AlN, interstitial H atom, charge 0, spin 1/2, about C3v symmetry, nucleus: Al with 4 N at 1.89 to 1.90 Å, 2.45 Å from the atom with the most spin, mean of 3 alike / PBEsol on HSE06 geometries (remark: this charge is never the stable one) / ²⁷Al quadrupolar coupling constant: 1.35 MHz / atomic spin population (Voronoi partitioning): 0.001 electrons
alpha-Al2O3 (R-3c, no. 167), As substitutional on O, charge 0, spin 1/2, about C2 symmetry, nucleus: Al with 5 O at 1.78 to 2.18 Å, 2.28 Å from the atom with the most spin, mean of 2 alike / hybrid DFT (HSE06) / ²⁷Al quadrupolar coupling constant: -12.9 MHz / EFG asymmetry (Vxx − Vyy)/Vzz: 0.26 / atomic spin population (Voronoi partitioning): 0.047 electrons / integrated s spin density inside the atomic PAW sphere: 0.008 electrons / net p-electron spin within the atom's projector augmented-wave sphere: 0.013 electrons / d-projected spin magnetization within the atom's PAW sphere: 0.006 electrons